r2SCAN+rVV10 predicts that tetragonal K2NbI4F2 [I4/mmm] has a largest local moment of 0.39 Bohr magnetons, a μ_0M_s of 0.00 T and a lowest energy among non-FM spin configurations, referenced to FM of -7 meV per magnetic atom. r2SCAN+U predicts that rhombohedral Sr3CoO5 [R3m] has a largest local moment of 2.94 Bohr magnetons, a μ_0M_s of 0.00 T and a lowest energy among non-FM spin configurations, referenced to FM of -3 meV per magnetic atom.